Calculated properties

formula, case, functional, remark, result
amorphous WO3 with 4.1 × 10¹⁴ OH/cm² (model of W native oxide), "reaction [C2H5O]* + MoO2Cl2 → Cl* + [C2H5O]MoO2Cl at a full inhibitor layer of ethanol (bound by EtOH + OH* → C2H5O* + H2O; 3.4 per nm²), less one molecule per cell,, 1.46 nm² of surface per supercell", optB88-vdW//r2SCAN+rVV10, "not checked against measurements; from a constrained structure, not a true saddle; one patch of a glass that a learned potential made; the true top may be higher", transition-state energy referenced to the reactants at infinite separation 0.24 eV; ΔE‡ (from the adsorbed state) 1.01 eV
"SiO2 (amorphous, 4.1 surface OH per nm²)", "C atom (in C12H31MoN4; bonded to N and 3 C; one of 2 alike) of reacted Mo(NtBu)2(NMe2)2 (turned into C12H31MoN4 (with H from the slab, on O)), coverage 0.34 × 10¹⁴ cm⁻²", PBEsol ΔSCF on r2SCAN+rVV10 geometries, "its lab check passed, but had no case like this; one small patch, and a learned potential made the glass; the surface is metastable, as it has a lower form; other products may be lower", carbon 1s ionisation energy referred to the adsorbate-free surface's vacuum level after calibration against a single measured line 291.10 eV
an N dangling bond (backed by two Si) near the interface of Si2N2O on Si(001), 3.2 Å into the amorphous Si2N2O from interface 2, HISS, one site in one model; one charge is only metastable; the same calculation in HSE06 missed its lab check, energy of the +1/0 charge transition level above the valence-band maximum of silicon -0.98 eV
vacant N site near the boundary between Al2O3 and GaN(0001), "depth 6.1 Å in GaN, interface 2 = N-polar (000-1) GaN meeting Al2O3, 4 Ga nearest neighbours", HSE06, one site in one model; this method missed its lab check, "trap energy ET − EV for the 0/-1 transition, with respect to the a-Al2O3 valence band 4.62 eV; (0/-1) charge transition level below the CBM of amorphous Al2O3 0.82 eV"
monolayer NbOCl2 (NbOI2 type), "at +2% biaxial strain, in a form with the cell's two metals shifted opposite ways, on the polar form's lattice", r2SCAN, not checked against measurements, relative energy vs. the polar state 15.13 meV per 8-atom cell
Al2O3, "recoiling Al atom, corundum structure, bonded to 6 O, 190-atom cell at 0 K, kicked about 3° off [11-20], 29° from pointing at a bonded neighbour, on a line that passes 0.2 Å from the Al atom 4.8 Å ahead", r2SCAN molecular dynamics, -, peak kinetic energy of any non-PKA atom (39.1 eV recoil) 9.3 eV; peak kinetic energy of any non-PKA atom (42.8 eV recoil) 9.9 eV
amorphous In-Ga-Zn-O (In:Ga:Zn = 1:1:2), "O atom (bonded to 1 In and 2 Zn; 3.58 Å from the defect) at interstitial H (charge -1; as H on metal; nearest metals Ga at 1.6 Å, Zn at 1.9 Å, Zn at 2.3 Å, In at 3.0 Å and Zn at 3.2 Å)", r2SCAN, "not checked against measurements; a learned potential made the glass; usually not the lowest form at this charge; includes a lasting rearrangement of the glass; without the cell's charged background, about 0.2 eV higher per unit of positive charge; with the core hole its sign may differ", initial-state ΔBE(O 1s) vs. the O mean in the defect-free film -0.06 eV; initial-state O 1s core-level binding energy shift relative to the same atom in the defect-free structure 0.05 eV
a Si dangling bond (backed by two O and one Si) with added F near the interface of SiO2 on Si(110), 1.4 Å into the amorphous SiO2 from interface 1, HSE06, "one site in one model; the site was built around H, so may be tight; a lower structure may be missing; not checked against measurements", "energy change on passivation, with atoms exchanged with F2 molecules and the Fermi level at the centre of the silicon band gap (negative if energy is released) -5.70 eV; passivation energy with HF, releasing 1/2 H2 (negative if exothermic, Fermi level at Si midgap) -2.80 eV"
bare (110)-oriented tungsten surface, "Ru atom (in C8H10O2Ru; bonded to 6 C, and to 2 W of the surface) of reacted tricarbonyl(2,3-dimethylbutadiene)ruthenium (split into C8H10O2Ru (on W) and CO (on W)), coverage 0.88 × 10¹⁴ cm⁻²", PBEsol ΔSCF on r2SCAN+rVV10 geometries, not checked against measurements; other products may be lower; less sure for a transition metal in a compound, "core-level Ru 3d5/2 binding-energy shift (relative to Ru bonded to 7 C in gaseous Ru(dmbd)(CO)3, after adding the adsorbate-free surface's work function) -2.00 eV"
reaction Mo(cyclo[CCHCHCHCH])* → Mo* + cyclo[CCHCHCHCH]* on Si-terminated tetragonal MoSi2(112), -, RPBE//rev-vdW-DF2, this method puts whole depositions too far uphill, ΔE of reaction with adsorbates at infinite separation 2.17 eV
a-HfO2 with an OH site density of 6.7 sites/nm², "H2O adsorbed on a full inhibitor layer of pyrrole (bound by pyrrole + OH* → C4H4N* + H2O; 3.3 per nm²), 1.19 nm² surface unit cell, gas-phase pressure of 10 Pa", transition-state theory on optB88-vdW//r2SCAN+rVV10, r2SCAN+rVV10 missed its lab check on layers' densities and losses; one patch of a glass that a learned potential made, "log10 of the equilibrium fractional coverage by the intact molecule at 250 °C, ignoring reactions -3.0"
amorphous HfO2/amorphous InGa3Zn2O8 heterostructure, O atom (bonded to 1 Ga at 1.82 Å and 2 Zn at 1.84 to 1.94 Å; 1.3 Å into the amorphous InGa3Zn2O8 from the interface) in a stack, HSE06, one small model of the interface, "oxygen partial atomic charge (IAO scheme, ground state) -1.15 e"
nonpolar layered hexagonal AlN in which the layers are held flat and scandium substitutes for 41.7% of the cations by filling neighboring basal layers in sequence, "relaxed lattice, Al28Sc20N48 simulation cell", r2SCAN, not checked against measurements, total energy difference with respect to the wurtzite phase 19.2 meV per formula unit
stepped H-covered Si(001)-(2×1) with SB steps of the rebonded type, "reaction H* + H* → H2(g) (recombinative desorption) at two neighbouring rebonded atoms at a step's foot (Si-H and Si-H), slab model with a 4.73 nm² lateral cell", r2SCAN+rVV10, not checked against measurements, "reaction energy to the separated products 2.33 eV; E_rxn, adsorbed final state, no desorption 2.28 eV; product desorption energy 0.05 eV"
amorphous InGaZnO4 with a low mass density of 5.24 g cm⁻³, "O atom (bonded to 1 In, 1 Ga and 1 Zn; 3.70 Å from the defect) at interstitial H (charge +1; as a hydroxyl; nearest metals Zn at 2.5 Å, In at 2.7 Å, Ga at 3.2 Å, Ga at 3.4 Å and Zn at 3.5 Å)", HSE06 on r2SCAN geometries, such values missed their lab check; a learned potential made the glass, NQCC C_Q for ¹⁷O 5.24 MHz
Rh, point defect Zr_{Rh}, PBEsol, this method missed its lab check, isotropic elastic dipole (positive for lattice expansion) 11.0 eV
F + La system (two neutral atoms in free space), "head-on impact, CM-frame energies, lowest electronic state obtained", scalar-relativistic Hartree-Fock, not checked against measurements; the basis may hold a barely bound electron too tightly, minimum internuclear distance at a collision energy of 3000 eV 0.3274 Å
surface reaction MoO2F_ads → MoO2_ads + F_ads on single-crystal Mo(110), -, optB88-vdW//rev-vdW-DF2, the same calculation in rev-vdW-DF2 missed its lab check, "forward barrier Ea,fwd, referenced to the adsorbed reactant 0.62 eV"
otherwise H-saturated Si(001)(2×1), "reaction Cl* + H* → HCl(g) (recombinative desorption) at the two atoms of one dimer (Si-Cl and C-H), slab model with a 2.36 nm² lateral cell", rev-vdW-DF2//r2SCAN+rVV10, r2SCAN+rVV10 missed its lab check on barriers; a lower path may exist, "activation barrier 2.72 eV; reverse reaction barrier relative to the adsorbed product state 0.11 eV; overall reaction barrier, maximum energy rise from any state to a subsequent state, including product desorption 3.00 eV"
isolated slab of 4 cation layers cleaved from bulk rutile SnO2 (P42/mnm) along the (110) plane, bare surfaces, r2SCAN+rVV10, not checked against measurements, surface energy per unit area (mean of both faces) 1.52 J m-2; energy above the bulk P42/mnm rutile phase 508.3 meV per cation; absolute value of the vacuum-level discontinuity across the film 0.00 eV
"aqueous reaction Si(NH2)2(OH)-NHSiH3 + OH⁻ (Si–N scission, SiN_x cluster model)", "1 further explicit water, etchant at 1 mol/L, associative path", DLPNO-CCSD(T)/CBS//B3LYP-D4 plus ωB97M-V/SMD solvation, "this method missed its lab check; with so few waters the separated reactants lie too high, so the etchant seems too reactive; ωB97M-V's Si-N barriers are far below those from measured etch rates", maximum Gibbs energy rise from the reactants or any minimum to a later transition state at 25 °C 54.5 kJ/mol; base-10 logarithm of the per-bond Eyring rate in s⁻¹ at 25 °C and an etchant concentration of 1 mol L⁻¹ 3.3
"ZnEt2 adsorbed on GaN(0001), with NH2 on three in four of the top Ga atoms and NH3 on the rest", molecularly adsorbed at 0.95 per nm², r2SCAN+rVV10, the slab has an unscreened polarization field, "q_ads (Bader, net) -0.03 e; adsorbate-induced shift of the vacuum level 0.23 eV"
Br2-mediated oxidation of the silicon model compound SiH(SiH3)2–H at the Si–H bond in aqueous solution, "oxidation in a single elementary step, 1 molar etchant, 3 more waters included explicitly", ωB97M-V/SMD//B3LYP-D4, "this method missed its lab check; rough, as its top isn't a saddle", maximum Gibbs energy rise from the reactants or any minimum to a later transition state at 25 °C 42.7 kJ/mol; base-10 logarithm of the per-bond Eyring rate in s⁻¹ at 25 °C and an etchant concentration of 1 mol L⁻¹ 5.3; log10 of the dilute-limit bimolecular TST rate constant per bond in M⁻¹ s⁻¹ at 25 °C 5.3
ligand-exchange pathway from SiH2I2 + Zn(C2H5)2 to SiHI2CH2CH3 + ZnH(C2H5) in the gas phase, -, PBE0-D3(BJ)//ωB97X-D3(BJ), not checked against measurements, enthalpy of the singlet transition state relative to the separated reactants at 298 K 97.4 kJ/mol